DFT results

At the PBE+D3(BJ) level, N on the S site (N<sub>S</sub>) in MoSTe (P-3m1, #164) (1 in every 8, with -0.8% equibiaxial strain parallel to (0001) in the ordered crystal's frame) shows a substitution energy E<sub>sub</sub> of 1.79 eV. According to DFT (PBEsol), As on the S site (As<sub>S</sub>) (site 4 of 5) in a sheet of MoW<sub>2</sub>Nb<sub>2</sub>S<sub>10</sub> (1-in-20 replacement) has a substitution energy E<sub>sub</sub> of 2.22 eV. At the DFT (PBE) level, Pb on the Na site (Pb<sub>Na</sub>) (11-fold site) in Na3As-type Na<sub>3</sub>Sb (1-in-18 replacement) shows a substitution energy E<sub>sub</sub> of 1.08 eV. At the DFT (PBEsol) level, Ge on the Sb site (Ge<sub>Sb</sub>) in CuSrSb (P6<sub>3</sub>/mmc, #194) (1-in-8 replacement) (remark: doubtful) shows a substitution energy E<sub>sub</sub> of 0.76 eV. At the SCAN level, S on the P site (S<sub>P</sub>) in In<sub>3</sub>PAs<sub>2</sub> (Pmm2, #25) (1-in-4 replacement) (remark: doubtful: it includes the strain energy of another functional's geometry) shows a substitution energy E<sub>sub</sub> of -0.07 eV. According to DFT (PBE), P substituting for Te in zinc-blende CdTe (F-43m) (1 in 16) has a substitution energy E<sub>sub</sub> of 1.50 eV. According to vdW-DF2, Hg substituting for Ga (site 6 of 8) in Ga4Se3S (P3m1) (1 in 24) (remark: doubtful: it includes the strain energy of another functional's geometry) has a substitution energy E<sub>sub</sub> of 1.25 eV. At the LAK level, Li on the Na site (Li<sub>Na</sub>) in rock-salt NaF (Fm-3m, #225) (1-in-16 replacement) (remark: doubtful: it includes the strain energy of another functional's geometry) shows a substitution energy E<sub>sub</sub> of -0.15 eV.